Calculated properties

## otherwise uncovered (110) surface of InAs, reaction H2(g) + CH3* → H* + CH4(g) (exchange with a surface group; the molecule's H atom bonds to the surface group's C atom, and the rest of the molecule stays on the surface) at a surface In atom, a neighbouring As bears H, 1.57 nm² cell
transition-state theory on HSE06-D3(BJ)//r²SCAN+rVV10 results
remark: not checked against measurements
log10 of the gas-surface reaction rate in s⁻¹ per free site at a reactant gas pressure of 1 Torr and 400 °C: -6.1
log10 of the gas-surface reaction rate in s⁻¹ per free site at a reactant gas pressure of 1 Torr and 550 °C: -4.4
log10 of the gas-surface reaction rate in s⁻¹ per free site at a reactant gas pressure of 1 Torr and 700 °C: -3.2

## P substituting for Si at the Σ3 (112)[1-10] symmetric tilt grain boundary in fluorite CoSi2, 0.96 solute atoms per nm²
r²SCAN results
remark: the solute's site lies off the boundary plane
smallest distance between an phosphorus atom and any cobalt atom: 2.15 Å
smallest distance between an phosphorus atom and any silicon atom: 2.56 Å
Bader charge of the P solute: -0.48 e
increase in normal expansion over the pure, solute-free grain boundary: -0.01 Å

## hydroxylated monoclinic HfO2(-111), with 2.3 terminal OH and 2.3 bridging OH per nm², reaction O-H* + O-Ti(OiPr)3* → (O)2Ti(OiPr)2* + iPrOH (later ligand exchange; following O-H* + Ti(OiPr)4 → O-Ti(OiPr)3* + iPrOH; the grafted Ti is bonded to two O of the surface), 1.31 nm² cell
transition-state theory on r²SCAN+rVV10 results
remark: this method missed its lab check on barriers; a higher saddle may lie on the way; a lower path may exist; the products lie above the transition state
log10 of the rate constant in s⁻¹ at 100 °C: -5.6
log10 of the rate constant in s⁻¹ at 200 °C: -1.8
log10 of the rate constant in s⁻¹ at 300 °C: 0.7
log10 of the rate constant in s⁻¹ at 400 °C: 2.4

## amorphous InGaZnO_x (In/Ga/Zn molar ratio 10/1/1), In atom (bonded to 5 O; to 6 O without the defect; 2.52 Å from the defect) at an O vacancy (charge +2; the missing O was bonded to 4 In; nearest metals In at 2.1 Å, In at 2.2 Å, In at 2.5 Å, In at 2.6 Å and Zn at 3.4 Å)
LAK on r²SCAN geometries results
remark: such values missed their lab check, which had only other elements; a learned potential made the glass; the sign means little, as η is near 1
nuclear quadrupole interaction constant C_Q(¹¹⁵In): -122 MHz

## ordered Ga0.25Al0.75P (P-43m), Co dopant on a Ga site, an ordered alloy
r²SCAN with HSE06 band edges results
remark: this method missed its lab check on levels
zero-phonon line for electron capture in charge state 0: 1.63 eV
reorganisation energy λ for electron capture by a centre of charge 0: 0.30 eV
average phonon energy for electron capture in charge state 0: 40 meV
lower bound to the Huang-Rhys S factor for electron capture at a centre in charge state 0: 7.7
classical CC-diagram barrier to nonradiative electron trapping by a defect of charge 0: 1.45 eV
PL band width W(300 K) for electron capture by the 0 state: 0.32 eV

## gaseous In(CH3O)3
ωB97X-D3(BJ) results
dipole moment: 0.01 D

## the reaction CH3CHCH3* → CH3CHCH2* + H* on Si/Ti-terminated Ti5Si3(0001)
RPBE//rev-vdW-DF2 results
remark: not checked against measurements; the program warned about an electronic state
ΔE of reaction with adsorbates at infinite separation: -0.82 eV

## tungstenite (WS2) (P63/mmc), C dopant on a S site adjacent to the W vacancy, 2H polytype, at the measured lattice, charge -2, C1 symmetry
r²SCAN results
mean C–S distance (defect C to 2 S neighbours): 1.793 Å
total magnetic moment (spin contribution): 0 Bohr magnetons

## alpha-quartz SiO2 (P3221), Zr on Si's site next to a vacancy of O, net spin 1 μB at charge +1 and 0 μB at charge 0
HSE06 results
remark: one charge is never the lowest (negative U); such energies were too low in their lab check
photon energy of vertical emission on electron capture at charge +1, if radiative: 3.55 eV
vertical photoionisation energy for electron release from charge state 0: 6.54 eV
vertical photoluminescence energy for hole capture at charge 0: 1.28 eV
vertical photoionisation energy for hole release from charge state +1: 4.27 eV

## amorphous In-Ga-Zn oxide (In:Ga:Zn = 3:1:2), O atom (neighbours Ga at 1.87 Å (which has 4 O), In at 2.10 Å (5 O), In at 2.21 Å (6 O); 2.52 Å from the defect) at an O vacancy with one H 2.8 Å away (charge -1; as H on metal; the missing O was bonded to 2 In, 1 Ga and 1 Zn; the metals nearest to the vacant site are In at 1.5 Å, In at 2.1 Å, Zn at 2.2 Å, Ga at 2.2 Å and Ga at 3.4 Å)
HSE06 on r²SCAN geometries results
remark: such values missed their lab check; a learned potential made the glass; metals trap two of the electrons, and in HSE06 such forms are almost never as stable as charge +1
¹⁷O quadrupole coupling C_Q (eQV_zz/h): 5.06 MHz
ηQ: 0.46

## zinc-blende GaAs (F-43m), Se dopant on an As site adjacent to a Zn dopant on a Ga site, charge 0, atom: Zn with 3 As at 2.42 Å and 1 Se at 2.58 Å, part of the defect
r²SCAN results
ground-state Bader charge of Zn: 0.60 e

## decomposition of adsorbed CH3OH to adsorbed CH3 and adsorbed OH on Ir(211) with 12.8 preadsorbed F atoms per nm², 1.09 nm² cell
optB88-vdW//rev-vdW-DF2 results
remark: not checked against measurements; the layer rearranges into a higher form than its reference, and a lower one may exist
ΔE of reaction with adsorbates at infinite separation: 1.00 eV

## Si2N2O layer on Si(001), Si dangling bond (backed by three Si, a centre of the Pb family) with added Cl near the interface, 0.9 Å into the Si from interface 1
r²SCAN results
remark: one site in one model; the site was built around H, so may be tight; a lower structure may be missing; not checked against measurements
energy change on passivation, with atoms exchanged with Cl2 molecules and the Fermi level at the centre of the silicon band gap (negative if energy is released): -1.48 eV
reaction energy for passivation by HCl with release of 1/2 H2 (EF at Si mid-gap, negative = exothermic): -0.51 eV

## oxygen vacancy in amorphous In–Ga–Zn–O (In:Ga:Zn = 2:3:1), 174-atom sample no. 4
HISS + transition-state theory with r²SCAN prefactors results
remark: a learned potential made the glass; not checked against measurements; corrected for the glass's own relaxation
lg(D / cm² s⁻¹) at 100 °C, Fermi level at EC, with trapping at charge 0: -22.6
lg(D / cm² s⁻¹) at 200 °C, Fermi level at EC, with trapping at charge 0: -17.9
lg(D / cm² s⁻¹) at 300 °C, Fermi level at EC, with trapping at charge 0: -14.9
lg(D / cm² s⁻¹) at 400 °C, Fermi level at EC, with trapping at charge 0: -12.7

## clean Al(111), C atom (in C6H7; bonded to H and 2 C, and to Al of the surface; one of 4 alike) of reacted Pt(MeCp)Me3 (split into C3H9Pt (on Al) and C6H7 (on Al)), coverage 0.91 per nm²
r²SCAN ΔSCF on r²SCAN+rVV10 geometries results
remark: not checked against measurements; other products may be lower
core-level C 1s binding-energy shift (relative to C bonded to H, 2 C and Pt in gaseous Pt(MeCp)Me3, a mean over 4 such atoms, after adding the adsorbate-free surface's work function): -1.12 eV
initial-state part of the C 1s shift (relative to C bonded to H, 2 C and Pt in gaseous Pt(MeCp)Me3, a mean over 4 such atoms, after adding the adsorbate-free surface's work function): 0.57 eV
final-state (screening) part of the C 1s shift (relative to C bonded to H, 2 C and Pt in gaseous Pt(MeCp)Me3, a mean over 4 such atoms, after adding the adsorbate-free surface's work function): -1.69 eV

## Si(100)-(2×1) surface with one NH2 and one H per dimer (all NH2 on the same side of the dimer row), etch step (*Si)2(*SiH)Si(NH2) + HCl(g) → (*Si)2SiCl(NH2) + *SiH2 (HCl breaking the Si-Si dimer bond), 1.18 nm² cell
RPBE//r²SCAN+rVV10 results
remark: r2SCAN+rVV10 missed its lab check on barriers; a higher saddle may lie on the way; a proton is already shared or passed in the adsorbed state
E_act (adsorbed reactants → TS): 1.38 eV

## α-Al2O3 (R-3c), La dopant on an Al site adjacent to the O vacancy, net spin 0 μB at charge +2 and 1 μB at charge +1, in a metastable form at charge +1
DD-r²SCAN results
remark: such values missed their lab check
photon energy of vertical emission on electron capture at charge +2, if radiative: 3.28 eV
vertical photoionisation energy for electron release from charge state +1: 6.32 eV
vertical photoluminescence energy for hole capture at charge +1: 3.83 eV
vertical photoionisation energy for hole release from charge state +2: 6.87 eV

## ordered Hf0.5Zr0.5O2 (Pc), N dopant on an O site adjacent to a Sr dopant on a Hf site, polar orthorhombic phase, Hf and Zr in alternate (001) planes, charge +2, spin 1/2, on the O site with 2 Hf and 1 Zr at a mean 2.11 Å, about C1 symmetry, nucleus: O with 1 N at 1.35 Å, 2 Hf at 2.35 Å and 2 Zr at 2.48 to 2.51 Å, 1.35 Å from the atom with the most spin
HSE06 results
¹⁷O principal hyperfine coupling constant (smallest in magnitude): 10.9 MHz
principal component of A(¹⁷O) with the second-largest magnitude: 13.0 MHz
¹⁷O HFC principal value Aii (greatest in magnitude): -79.7 MHz
core-polarization contribution to the ¹⁷O isotropic hyperfine coupling constant: 23.7 MHz

## tetragonal rutile SnO2, Cd dopant on a Sn site, charge 0, spin 1, about D2h symmetry, nucleus: Sn with 6 O at 2.06 to 2.07 Å, 4.21 Å from the atom with the most spin, mean of 8 alike
DD-PBE0 on HSE06 geometries results
∫(ρ↑ − ρ↓) dV over the atom's Voronoi cell: 0.000 electrons

## conversion of Ir(acac)(CO)2 to IrH(acac)(SH)(CO)2 by vapor-phase oxidative addition of H2S, acac: acetylacetonate
ωB97X-D3(BJ) results
ΔS_rxn at 298 K and 1 bar: -145.4 J/(mol K)
ΔZPE_rxn: 8.5 kJ/mol

## formation of Si(CH3)3 and HCl from SiH(CH3)3 and a free Cl atom via gas-phase abstraction
r²SCAN-D4//ωB97X-D3(BJ) results
enthalpy of reaction at 298 K: -51.0 kJ/mol

## cubic rocksalt (B1) AlN with lithium and vanadium substituting 8.33% and 8.33% of the cations, respectively, stress-free, one quasi-random Al40Li4V4N48 cell
r²SCAN+rVV10 results
effective coordination number of aluminum: 5.9
average first-shell bond length of Al: 2.015 Å
effective coordination number of vanadium: 4.8
average first-shell bond length of V: 1.919 Å
effective coordination number of lithium: 5.9
average first-shell bond length of Li: 2.109 Å

## reaction Cu(P(CH3)3)Cp(g) + 1/3 NH3(g) → Cu(s) + CpH(g) + P(CH3)3(g) + 1/6 N2(g)
ωB97M-V with measured sublimation enthalpies results
remark: this method missed its lab check
enthalpy change of the reaction at 298 K: -0.05 eV

## MoO2Br2 adsorbed on Si-terminated Mo3Si(110) precovered with 7.4 Cl per nm², 1.35 nm² cell
rev-vdW-DF2 results
remark: this method missed its lab check on clean surfaces; the layer rearranges into a higher form than its reference, and a lower one may exist; it may split as it lands; it binds differently on the clean surface
ΔΔE_ads vs. clean surface (positive = weaker binding): 2.09 eV